Simulation summary

With DFT (r2SCAN), we obtain for KOs2O6 (space group P-1) a ratio of the second-greatest to the greatest of the three principal plasma energies of 0.75, a mean ε2 of the transitions between bands from 800 to 2500 nm of 21.2, a mean absorption of a small sphere in water from 700 to 1350 nm of 11.6 μm² per μm³ and a mean absorption of a small sphere in water from 400 to 700 nm of 25.2 μm² per μm³.